DFT results

Formula  Symmetry  Case  Method  Remark  Result
AlVO4  F-43m  -1% biaxial strain in the (001) plane  HSE  -  theoretical direct gap Eg,dir 5.305 eV; strain energy 1.040 meV per atom; mean biaxial stress (tension positive) -0.802 GPa
YZrInAl  P4mm  -  WC  -  theoretical band gap Eg 0.00 eV
MoAl4  I4/m, #87  -  SevenNet-0 (machine-learned potential)  doubtful: it relaxed to a cell whose proportions differ from the given one's by over 8%; without LO-TO splitting  highest phonon wavenumber at q = 0 (without LO–TO splitting) 233 cm^-1
In2GaAlP4  I-4, #82  -  r²SCAN  -  mean clamped-ion dielectric constant 8.948; isotropically averaged refractive index n(λ → ∞) 2.991
Cd4SSe3  Pmn21, #31  -  GGA-PBEsol  -  V/N 27.2 Å3/atom
RhAg2Ga  P4/mmm, #123  -  HSE  -  D(E) averaged from about 0.2 eV below to about 0.2 eV above EF 0.176 states/eV per atom; mean Fermi speed 8.008 10⁵ m/s
NiCo3  Pm-3m, #221  -  GGA-PBEsol  without LO-TO splitting  highest phonon wavenumber at q = 0 (without LO–TO splitting) 259 cm^-1
CdHg2MgTe4  I-4  -  r²SCAN  -  V/N 35.0 Å3/atom